FeCs₃Br₅ [I4/mcm], tellurium dopant on a bromine site (next to 1 Fe), on 1 of 20 sublattice sites by PET-OMat-S (machine-learned potential) -> energy of substitution 1.72 eV
Cr3Si-type AlMo₃, zirconium dopant on an aluminum site, on 1 of 8 sublattice sites by DFT-r2SCAN -> energy of substitution 2.00 eV
Al₂ZnPtCa [I4mm], magnesium dopant on a zinc site, on 1 of 9 sublattice sites by DFT-HSE06 -> energy of substitution 0.62 eV
Ni₂Pt₂TiHf₂As₄ [Pm], palladium dopant on a nickel site (9-fold site), on 1 of 6 sublattice sites by N12 (remark: doubtful: it includes the strain energy of another functional's geometry) -> energy of substitution 0.29 eV
IrRuTaSc [F-43m], zirconium dopant on a tantalum site, on 1 of 8 sublattice sites by AM05 (remark: doubtful: it includes the strain energy of another functional's geometry) -> energy of substitution -0.85 eV
In₃AgSb₂Te₂ [P-4m2], mercury dopant on an indium site (next to 2 Sb and 2 Te), on 1 of 12 sublattice sites by DFT-HSE06 -> energy of substitution 1.03 eV
Ti₃NbO₈ [Pmm2], nitrogen dopant on an oxygen site (site 2 of 6), on 1 of 16 sublattice sites by SevenNet-0 (machine-learned potential) -> energy of substitution 2.96 eV
Sc₃SiC [Pm-3m], nickel dopant on a silicon site, on 1 of 7 sublattice sites by DFT-r2SCAN -> energy of substitution 1.58 eV